Computed values

When ZrTi$_{2}$N$_{3}$ in I4/mmm, #139 (-2% biaxial strain in the (001) plane) is calculated with GGA-PBE, the density of states within about 0.2 eV of the Fermi level is 0.381 states/eV per atom, the energy relative to the unstrained cell is 17.38 meV/atom and the mean in-plane stress, positive in tension is -13.96 GPa.

When chromium(III) nitride (CrN) in P-6m2, #187 (-2.4% biaxial strain in the (11-20) plane) is calculated with GGA-PBE, the theoretical band gap is 0.00 eV.